Computed values

r²SCAN gives the (010) face of monoclinic F8 Si1 Zn2 (C2/m, monoclinic) (9.7 Å thick) an IP of 8.92 eV.
HSE06 predicts that the (112̄0) face of trigonal Be1 Mg1 Te3 Zn1 (P3m1, trigonal) (8.5 Å thick) has an IP of 5.97 eV.
PBEsol predicts that the (010) face of monoclinic Co1 La2 O6 Pt1 (P2₁/c, monoclinic) (11.6 Å thick) has an IP of 4.78 eV.
HISS+SOC predicts that the (100) face of monoclinic Hf1 Mg2 O4 (C2/m, monoclinic) (5.3 Å thick) has an IP of 7.76 eV.
HSE06 predicts that the (100) face of tetragonal Ba4 Bi1 O1 Sb1 (I4mm, tetragonal) (10.4 Å thick) has an IP of 2.42 eV.
HSE06 predicts that the (001) face of monoclinic Cu1 In1 S3 Sr1 (P2₁/m, monoclinic) (8.1 Å thick) has an IP of 5.55 eV.
HSE06 gives the (100) face of tetragonal Cd1 Ge1 K2 Se4 (I4̄2m, tetragonal) (7.9 Å thick) an IP of 6.39 eV.
TASK predicts that a neutral C-on-Cl antisite in a sheet of CoC4N2H4Cl2 (26-atom cell) (remark: doubtful) has an IP of 4.43 eV.